Within r2SCAN, Y2Cu12Al5 (R-3m) is found to have an enthalpy of formation of -0.28 eV per atom. Na3Cr(PO4)2 (C2/m) was studied in r2SCAN+U, where its enthalpy of formation equals -2.52 eV per atom. Hf4Nb2Ga3C3 (C2/c) was studied in r2SCAN, where its enthalpy of formation equals -0.79 eV per atom. CaYCu4 (Immm) was studied in r2SCAN, where its enthalpy of formation equals -0.14 eV per atom. C17H16BrNO (P2_1) was studied in r2SCAN+rVV10, where its enthalpy of formation equals -0.08 eV per atom. CoNiP (Pnma) was studied in r2SCAN, where its enthalpy of formation equals -0.44 eV per atom. Ti2NbMn2 (Cmcm) was studied in r2SCAN, where its enthalpy of formation equals -0.04 eV per atom. Within r2SCAN, KLa5V2O13 (C2/m) is found to have an enthalpy of formation of -3.37 eV per atom. Within r2SCAN, Li4PbCrO6 (C2) is found to have an enthalpy of formation of -1.88 eV per atom. Within r2SCAN, SrMgCuZn2 (Imm2) is found to have an enthalpy of formation of -0.14 eV per atom. Ba2PdZn2 (C2/m) was studied in r2SCAN, where its enthalpy of formation equals -0.39 eV per atom. Within r2SCAN, Y6PtSe3S2 (C2/m) is found to have an enthalpy of formation of -2.00 eV per atom.